formula  case  functional  remark  (0/-1) charge transition level above the VBM of GaAs [eV]
interstitial H in the near-interface region of the Al₂O₃/As-terminated GaAs(001) system  7.3 Å into the GaAs from interface 2, the lower As-terminated (001) face of GaAs against Al2O3, bonded to 1 As + 1 Ga at charge +1, bonded to 1 Ga at charge -1  HISS  one site in one model; a metastable level in HSE06; its depth differs with its charge; the same calculation in HSE06 missed its lab check  0.81